PBEsol on HSE06 geometries gives In on Si's site next to Sn on Si's site in diamond cubic Si [Fd-3m] (charge 0, spin 1/2, about C3v symmetry, nucleus: Sn with 3 Si at 2.52 Å and 1 In at 2.80 Å, part of the defect and with the most spin) a net spin on the atom (in its Voronoi cell) of 0.173 electrons. r2SCAN on HSE06 geometries gives a pair made of oxygen replacing carbon and oxygen replacing carbon in 4H-SiC (4H polytype, charge +1, spin 1/2, on the hexagonal site of C and the hexagonal site of C, about C1 symmetry, nucleus: Si with 1 O at 1.68 Å, 2 C at 1.87 to 1.88 Å and 1 Si at 2.36 Å, 3.06 Å from the atom with the most spin) (remark: this charge is never the stable one) a net spin on the atom (in its Voronoi cell) of 0.083 electrons.